A Ga–B defect pair (Ga(Si)–B(Si)) in Si (charge -1, spin 1/2, about C3v symmetry, nucleus: Si with 4 Si at 2.36 Å, 6.47 Å from the atom with the most spin, mean of 3 alike) was studied in DD-PBE0 on HSE06 geometries (remark: probably depends on the cell's size; the isotropic part lacks core polarization), where its isotropic hyperfine constant a(²⁹Si) equals -1.90 MHz and its ²⁹Si anisotropic HFCC A_aniso (A∥ = A_iso + 2A_aniso) equals -1.79 MHz.